formula; symmetry; theory; result
Li2TlInS4; I-4; DFT-HSE06; calculated band gap E_g 2.58 eV
Sr4PdBi2Sb2; C2/m; r²SCAN+rVV10; "mean atoms-in-molecules (AIM) charge on Sr 1.38 e; mean atoms-in-molecules (AIM) charge on Pd -0.95 e; mean atoms-in-molecules (AIM) charge on Bi -0.86 e; mean atoms-in-molecules (AIM) charge on Sb -1.42 e"
GdPuSe2; R-3m; r²SCAN+rVV10; "site-resolved magnetic moment (Gd) 7.03 Bohr magnetons; site-resolved magnetic moment (Pu) -5.15 Bohr magnetons"
TiTa14Cr; Cmmm; DFT-r2SCAN; volume 17.7 Å³ per atom